Simulation summary

4H-SiC(0001), with one H on each top Si atom, etch step (*C)3Si• + CCl4(g) → (*C)3SiCl + CCl3(g) (the dangling bond taking Cl from CCl4), 0.98 nm² cell
functional: RPBE//r²SCAN+rVV10
remark: r2SCAN+rVV10 missed its lab check on barriers; no saddle was found; on the hexagonally stacked one of this polytype's two terraces; semilocal DFT tends to lower or remove radicals' barriers
overall Ea (max. rise from any state to a later one, incl. desorption): 0.00 eV

wurtzite gallium(III) nitride [No. 186], complex of a Ge substitutional on Ga and the Ga vacancy, M_tot = 1 μ_B at q = -1, M_tot = 0 μ_B at q = -2
functional: HISS
remark: such values missed their lab check
relaxation energy in charge state -1, from the equilibrium geometry of charge state -2: 0.71 eV
HR factor, q = -1, starting at the q = -2 geometry: 15
effective phonon energy at charge -1, -1/-2 configuration coordinate: 41 meV
relaxation energy in charge state -2, from the equilibrium geometry of charge state -1: 0.75 eV
HR factor, q = -2, starting at the q = -1 geometry: 15
effective phonon energy at charge -2, -1/-2 configuration coordinate: 44 meV

aqueous cleavage of the Sn-O bond of Sn(OH)3-OZn(OH)(H2O)2 (a cluster model of an oxide of In, Ga, Zn or Sn, such as IGZO or ITO) by HF with H3O⁺, route starting with metal binding of the new group, in 1 M pre-associated etchant with 3 extra explicit solvent waters
functional: r²SCAN-D4/SMD//B3LYP-D4
remark: this method missed its lab check; includes the metal's uptake of water; the metal may hold too few waters; forms with a further bridge, which can be much lower, were left out
ΔG(separated reactants → product complex) at 25 °C: -173.8 kJ mol⁻¹

amorphous gallium-zinc oxide (1:5 Ga:Zn), O atom (bonded to 1 Ga and 3 Zn at 1.89 to 2.46 Å), no defects, quench #4
functional: HSE06 on r²SCAN geometries
remark: such values missed their lab check; a learned potential made the glass
nuclear quadrupole coupling constant C_Q of ¹⁷O: 4.17 MHz